Computed values

The reaction C5H7O2* + H2 → Hacac + H* at a full inhibitor layer of acetylacetone (enol) (bound by Hacac + OH* → C5H7O2* + H2O; 2.8 per nm²) on OH-covered wurtzite CoO(0001) (5.7 bridging OH/nm²) as a model for the native oxide on Co (1.40 nm² cell) was studied in r2SCAN+rVV10 (remark: this method missed its lab check on layers' densities and losses), where its ΔE_rxn (separated reactants → adsorbed products) equals 1.12 eV, its energy of the separated products relative to the separated reactants equals 1.95 eV, its annealed-surface reaction energy, separated reactants to separated products equals 1.82 eV and its ΔE_des (gaseous product) equals 0.83 eV.